According to DFT (r2SCAN), BeHgGe2P4 (I-4) (remark: without LO-TO splitting) has a highest-frequency Γ mode without LO–TO splitting of 524 cm-1.
At the vdW-DF-C09 level, wurtzite CdS (P6_3mc) (+2% uniaxial deformation along [11-20], cell otherwise fixed) shows an E_strain of 2.502 meV per atom and a uniaxial tensile stress (negative in compression) of 1.581 GPa.
At the DFT (PBEsol) level, Y2AlN3 (Immm) shows a theoretical VBM–CBM gap of 0.56 eV.
According to TASK, Cs2SiCl6 (Fm-3m) (remark: doubtful) has a directionally averaged hole effective mass (harmonic mean) of 2.724 m0.